First-principles data

| Compound | Case | Functional | Remark | Result |
|---|---|---|---|---|
| Ru (0001), bare | reaction HfCp(OMe)3 → Hf(C5H5)(OMe)2* + OMe* (HfCp(OMe)3 = (cyclopentadienyl)trimethoxohafnium) at a full inhibitor layer of (dimethylamino)trimethylsilane (bound by SiMe3(NMe2) → SiC5H14N* + ½ H2; 1.9 per nm²), 1.57 nm² cell | optB88-vdW//r²SCAN+rVV10 | not checked against measurements; the inhibitors move aside, over an unknown barrier | ΔE_rxn (separated reactants → adsorbed products) -0.30 eV |
| dissociation step *CHC(C)CH → *CHCC + *CH on the (111) facet of Mo | - | rev-vdW-DF2 | not checked against measurements | ΔrE for separately adsorbed species -0.22 eV |